{"formula": "CeOF2", "sg": "P4/mmm", "xc": "DFT (r2SCAN)", "m* of holes parallel to the (001) plane [mₑ]": 18, "m_h* (∥ c) [mₑ]": 0.45}
{"formula": "Na₂PdO₂", "sg": "Cmc2₁, no. 36", "xc": "DFT (r2SCAN)", "hole effective mass along the a axis [mₑ]": 1.5, "hole effective mass along the b axis [mₑ]": 7.0, "m_h* (∥ c) [mₑ]": 17}
{"formula": "Co₃(AsO₄)₂", "sg": "I4̄, no. 82", "xc": "r2SCAN+U", "m* of holes parallel to the (001) plane [mₑ]": 13}
{"formula": "spinel Cu₂GeO₄", "sg": "I4₁/amd, no. 141", "xc": "DFT (r2SCAN)", "m* of holes parallel to the (001) plane [mₑ]": 4.3, "m_h* (∥ c) [mₑ]": 32}
{"formula": "C₇H₇NO₅S", "sg": "P1̄, no. 2", "xc": "r2SCAN+rVV10", "hole effective mass at 11° from the a axis [mₑ]": 2.0, "hole effective mass m_h* at 13° from the b* axis [mₑ]": 20}
{"formula": "KCaLaCl₆", "sg": "P3̄1c, no. 163", "xc": "r2SCAN+rVV10", "m* of holes parallel to the (001) plane [mₑ]": 15, "m_h* (∥ c) [mₑ]": 2.5}
{"formula": "Cu₂GeSe₂S", "sg": "Cmc2₁, no. 36", "xc": "DFT (r2SCAN)", "hole effective mass along the b axis [mₑ]": 1.1, "m_h* (∥ c) [mₑ]": 1.2, "hole effective mass along the a axis [mₑ]": 1.8}
{"formula": "K₄H₂S", "sg": "I4₁/amd, no. 141", "xc": "r2SCAN+rVV10", "m* of holes parallel to the (001) plane [mₑ]": 27, "m_h* (∥ c) [mₑ]": 25}
{"formula": "SrMn(PO₄)₂", "sg": "P3̄, no. 147", "xc": "r2SCAN+U", "m* of holes parallel to the (001) plane [mₑ]": 3.8, "m_h* (∥ c) [mₑ]": 6.2}
{"formula": "NaBa₃Gd₃Si₆O₂₀", "sg": "Ama2, no. 40", "xc": "DFT (r2SCAN)", "m_h* (∥ c) [mₑ]": 18}
{"formula": "TlMnAsI₆", "sg": "P312, no. 149", "xc": "r2SCAN+U+rVV10", "m* of holes parallel to the (001) plane [mₑ]": 1.4, "m_h* (∥ c) [mₑ]": 0.76}
{"formula": "K(O₂)₄", "sg": "P1, no. 1", "xc": "DFT (r2SCAN)", "hole effective mass at 14° from the b axis [mₑ]": 5.6, "m_h* (8° from c) [mₑ]": 21}